DFT results

Compound & Space group & Functional & Result & experiment \\
\hline
HfOs$_2$Sn & Fm$\bar{3}$m & HSE06 & calculated minimum direct energy gap 1.13 eV & - \\
Cs2PdBr4Cl2 & I4/mmm & HSE06 & calculated minimum direct energy gap 1.55 eV & - \\
BrCs$_2$H & P4/mmm & HSE06 & calculated minimum direct energy gap 4.46 eV & - \\
Br$_4$SW & I4 & HSE06 & calculated minimum direct energy gap 2.29 eV & - \\
CaPbSr & F$\bar{4}$3m & HSE06 & calculated minimum direct energy gap 1.04 eV; mass density 4.61 g/cm3 & - \\
PbInHfF7 & Cm & HSE06 & calculated minimum direct energy gap 4.41 eV; mass density 6.07 g/cm3; decomposition energy (negative if stable) 49 meV atom⁻¹ & - \\
Co$_2$Cs$_2$O$_5$ & R$\bar{3}$m & r2SCAN+U & calculated minimum direct energy gap 1.78 eV & - \\
CuBeP & F-43m & HSEsol & calculated minimum direct energy gap 2.27 eV; mass density 4.60 g/cm3; decomposition energy (negative if stable) 72 meV atom⁻¹ & - \\
CrF$_6$Mn$_2$ & P4$_2$/mnm & r2SCAN+U & calculated minimum direct energy gap 1.53 eV & - \\
Li2HgGeSe4 & Pmn21, No. 31 & HSE06 & calculated minimum direct energy gap 2.05 eV & band gap = 2.27 eV (orthorhombic) \\
AcCl$_2$F & P6$_3$/mmc & r2SCAN+rVV10 & calculated minimum direct energy gap 5.22 eV & - \\
CCuN & R3m & HSE06 & calculated minimum direct energy gap 4.83 eV; mass density 2.15 g/cm3; decomposition energy (negative if stable) 321 meV atom⁻¹ & CCuN (monoclinic): density = 2.9 g/cm³ \\